DFT results

Ba2V5As5 [I4/m] by PBEsol -> ωln 15.9 meV, London penetration depth λL in the clean limit 84 nm, coherence length ξ of the defect-free superconductor 620 nm, electron–phonon coupling constant times mean square phonon energy 194 meV²
YZrCo4 [F-43m] by PBEsol -> ωln 18.8 meV, electron–phonon coupling constant times mean square phonon energy 145 meV²